Calculated properties

formula & space group & theory & calculated E$_g$^SOC [eV] \\
\hline
H$_4$PuRh & Cmcm, No. 63 & r2SCAN & 0.00 \\